First-principles data

DD-PBE0 on HSE06 geometries gives C on As's site next to Ga on As's site in zinc-blende GaAs (F-43m) (charge 0, spin 1/2, about Cs symmetry, nucleus: As with 4 Ga at 2.46 to 2.48 Å, 3.79 Å from the atom with the most spin, mean of 2 alike) (remark: probably depends on the cell's size; the isotropic part lacks core polarization) an isotropic ⁷⁵As hyperfine coupling a of 18.3 MHz and an axial ⁷⁵As hyperfine coupling b (A∥ = a + 2b) of 10.4 MHz.